Calculated properties

| crystal | system | functional | remark | formation energy (charge 0, where H2 stays whole) [eV] |
|---|---|---|---|---|
| an interstitial H2 molecule in amorphous In-Ga-Zn oxide (In:Ga:Zn = 4:1:1) | mean over sites beside voids, Fermi level at the conduction band minimum, against H2 gas | HSE06 | a learned potential made the glass; not checked against measurements | 0.26 |